Computed values

* Rb4HCl3 (P4/mmm): PBE+D3 (remark: doubtful: it includes the strain energy of another functional's geometry) formation energy from the elements -1.59 eV per atom